Q: What does rev-vdW-DF2 give for the transition state for diffusion of B into the Si-terminated tetragonal WSi2(112) surface (1.2 B atoms/nm², between its most stable site on the surface and that up to 2.15 Å deep)?
A: The height of B above the clean surface's top atoms is -0.31 Å, the distance from B to the nearest Si is 1.98 Å, the distance from B to the nearest W is 2.17 Å and the Bader charge of B is -0.96 e.